Simulation summary

Boltzmann equation in PET-MAD, on a structure that the potential relaxed and DFT didn't, with Si's mass set to 74 gives kesterite Ag₂ZnSiSe₄ (temperature: 300, grain: 20, mass of: Si, mass: 74.0) a mean LTC at 300 K and 20 nm grain size from BTE calculations with a machine-learned force field after changing the mass of one element of 0.43 W/m·K.